DFT results

compound; symmetry; case; theory; result
(100) NiPtCo surface; Imm2; thickness t = 5.3 Å; DFT-PBE; surface energy 2.09 J/m2
Ga2S2Te; I4_1md; As dopant on a Te site, 25% As doping; r²SCAN+rVV10; "calculated widest gap near the Fermi level 1.150 eV; calculated gap between filled and empty levels 0.842 eV"